DFT results

r2SCAN+rVV10 with HSE06 band edges predicts that the L-Mg$_{2}$NF(001)/tetragonal Pb$_{2}$ZrTiO$_{6}$(110) [perovskite (100)] heterojunction (remark: this method missed its lab check) has an E$_{c}$(Mg$_{2}$NF) - E$_{c}$(Pb$_{2}$ZrTiO$_{6}$) of 0.76 eV.

r2SCAN+rVV10 with HSE06 band edges predicts that Cmc21 Bi2SiO5(100) on P-43m Cu3NbSe4(110) (remark: this method missed its lab check) has an E$_{c}$(Bi$_{2}$SiO$_{5}$) - E$_{c}$(Cu$_{3}$NbSe$_{4}$) of -0.24 eV.